Calculated properties

Crystal & System & Functional & Remark & ΔE$_{sub}$ of Zr relative to the most stable Zr state there [eV] \\
\hline
Zr diffusion along the coincidence interface of Ir(111) with Ti-terminated TiN(111) & matched at 16:13 surface cells, rotated by 13.9°, TiN strained by 0.8% and 0.8% & RPBE & the same calculation in r2SCAN missed its lab check; an idealized interface & 0.00 \\